r²SCAN+D3(BJ) predicts that the cubic F$_{6}$NaRb$_{2}$Rh(110) surface [Fm$\bar{3}$m] (12.0 Å film) has a surface energy σ of 0.65 J m-2. MS1 gives the (110) surface of ScHfCo2 [P4/mmm] (8.8 Å film) (remark: doubtful: it includes the strain energy of another functional's geometry) a surface energy σ of 2.08 J m-2. HSE06 hybrid DFT gives the tetragonal copper(II) oxide(100) surface [I4/m] (6.8 Å film) (remark: doubtful: it includes the strain energy of another functional's geometry) a surface energy σ of 0.33 J m-2. PET-MAD-S 1.6 (machine-learned potential) gives the monoclinic AlFrPo$_{2}$(001) surface [C2/c] (12.3 Å film) a surface energy σ of 0.29 J m-2. HISS predicts that the (001) surface of Ba2NiO4 [I4/mmm] (19.3 Å film) (remark: doubtful: it includes the strain energy of another functional's geometry) has a surface energy σ of 0.32 J m-2. DFT (PBEsol) predicts that the orthorhombic GdO$_{3}$V(001) surface [Pnma] (10.5 Å film) (remark: not the ground state) has a surface energy σ of 1.43 J m-2. PET-OMAD-S (machine-learned potential) gives the (110) surface of Sc3RuAg2 [P4/mmm] (9.2 Å film) a surface energy σ of 1.41 J m-2. WC predicts that the monoclinic IrZnZr$_{2}$(100) surface [P2$_{1}$/m] (10.1 Å film) (remark: doubtful: it includes the strain energy of another functional's geometry) has a surface energy σ of 1.66 J m-2. DFT (PBEsol) predicts that the rhombohedral O$_{12}$Y$_{4}$Zr$_{3}$(10$\bar{1}$1) surface [R$\bar{3}$] (9.6 Å film) has a surface energy σ of 1.33 J m-2. HISS+SOC predicts that the (110) surface of NbCoCuIn [F-43m] (10.8 Å film) (remark: doubtful: it includes the strain energy of another functional's geometry) has a surface energy σ of 1.95 J m-2. HSE06 hybrid DFT predicts that the (100) surface of Ca2CrN3 [P-1] (4.7 Å film) has a surface energy σ of 0.89 J m-2. MS-B86bl predicts that the L12 ytterbium trialuminide(311) surface (7.6 Å film) (remark: doubtful: it includes the strain energy of another functional's geometry) has a surface energy σ of 0.94 J m-2.